BaMg4La [F-43m] | hybrid DFT (HSE06) | lowest optical phonon at the zone centre (negative if imaginary): 74.94 cm⁻¹
NaSrHgBi [F-43m] | DFT (LDA) | lowest optical phonon at the zone centre (negative if imaginary): 49.22 cm⁻¹
YFCl2 [P63/mmc], on the lattice of YFBr2 | PET-MAD-S 1.6+D3(BJ) (machine-learned potential) | lowest optical phonon at the zone centre (negative if imaginary): 10.62 cm⁻¹
SrCa2Zn2 [Cmmm] | HISS | lowest optical phonon at the zone centre (negative if imaginary): 68.52 cm⁻¹